Computed values

Within GW (G0W0 from PBE), C5 Si4 Sn1 (P3m1) (P = 3 GPa) is found to have a calculated lowest direct bandgap of 3.028 eV. A 2D slab of In1 Se1 (+4% uniaxial strain along the shortest lattice vector) was studied in DFT-PBE, where its calculated lowest direct bandgap equals 1.610 eV. Al1 O6 Sc3 (R-3) was studied in DFT-PBE, where its calculated lowest direct bandgap equals 4.237 eV. When Ga1 In1 O3 (C2/m) is measured, the band gap is 3.3 eV (β-Ga2O3 type, approximate). Within HSE06@PBE, Ga1 In1 O3 (C2/m) is found to have a calculated lowest direct bandgap of 3.030 eV. When unstrained AlSb (sphalerite, F-43m) is measured, the smallest direct gap is 2.38 eV. Within HSE06@PBE, wurtzite AlSb (P63mc) (+0.8% biaxial strain in the (0001) plane) is found to have a calculated lowest direct bandgap of 1.468 eV. Within WC, a 2D slab of Ga2 S1 Se1 is found to have a calculated lowest direct bandgap of 2.289 eV. GeSiO4 (C2) (+2.4% biaxial strain in the (001) plane) was studied in PBE0@PBE, where its calculated lowest direct bandgap equals 7.021 eV. Within r²SCAN0, Cd1 S2 Se2 Zn3 (P3m1) is found to have a calculated lowest direct bandgap of 2.764 eV.